When Ga5Li in P6/mmm, no. 191 is calculated with r2SCAN+rVV10, the average volume per atom is 18.9 Å³/atom.
We ran B3LYP on rock-salt CdSe and found that its calculated energy gap is 0.53 eV. Experimentally, CdSe (phase not stated) has a band gap of 1.8 eV (300 K, direct; wurtzite or zinc blende not distinguished).
We ran r²SCAN on Ag8Pt in I4/mmm, no. 139 and found that its average vacancy-set energy is 0.93 eV.
We ran GGA-PBEsol on TiTa2C2 in C2/c and found that its net magnetization is 0.00 μ_B/atom.
We ran an optimally tuned hybrid (PBE-based, with a spin-orbit correction) on CaGeSe2 in Pm, no. 6 and found that its calculated smallest vertical gap minus fundamental gap at the optimally tuned hybrid level is 0.00 eV.
When HfTaGaC in P-3m1 is calculated with r²SCAN, the average volume per atom is 15.1 Å³/atom.
When interstitial Ni in Sc6IrO12 in R-3 is calculated with r²SCAN, the E_bind (single Ni interstitial) is 0.55 eV, the volume change on inserting one Ni atom is 4.8 Å³ and the ΔM_tot of the cell on adding one Ni atom is 2 μ_B.
We ran r2SCAN+rVV10 on TiTe3 in P21/m, no. 11 and found that its average volume per atom is 27.2 Å³/atom.
We ran r²SCAN on Ca3Os4Si4 in I-43m and found that its bulk modulus B is 143 GPa.
When interstitial Zn (Zn_{i}) in Zr4GaN3 in P63/mmc, no. 194 is calculated with r²SCAN, the E_bind (single Zn interstitial) is -0.11 eV, the voltage on addition of one Zn atom is -0.06 V, the volume change on inserting one Zn atom is 8.0 Å³ and the ΔM_tot of the cell on adding one Zn atom is 0.00 μ_B.
We ran r²SCAN on Ni5Si2 in Cccm, no. 66 and found that its enthalpy of formation is -0.43 eV atom⁻¹. When Ni5Si2 (P321) is measured, the formation enthalpy is -302 kJ/mol (298 K).
When the neutral S vacancy (V_{S}) in Zn3Rb2S4 in Ibam, no. 72 is calculated with r²SCAN, the ΔM_tot per vacancy is 0.00 μ_B.
When wolframite-type TaScO4 is calculated with r2SCAN+rVV10, the m*_DOS,e is 4.71 m₀, the hole DOS mass is 7.31 m₀, the minimum energy separation to the next conduction band for states near the CBM is 0.00 eV, the electron effective mass in the lightest direction is 2.09 m₀, the effective electron mass mn* in the direction of largest mass is 2.53 m₀ and the abs(Ec↑ − Ec↓) is 0.00 eV.
We ran derived from HSE06, and from the study of self-trapping (r2SCAN+rVV10, with the carrier's self-interaction removed) on zircon-type CrCaO4 and found that its calculated band gap Eg less the depth of the STH state is 2.73 eV.
When V in Pm-3n, no. 223 is calculated with r²SCAN, the bulk modulus B is 191 GPa. Experiment gives V (bcc, Im-3m) a bulk modulus of 161.9 GPa.
We ran r²SCAN on Zr8Hf7MnO32 in Fmm2, no. 42 and found that its calculated energy gap is 2.38 eV.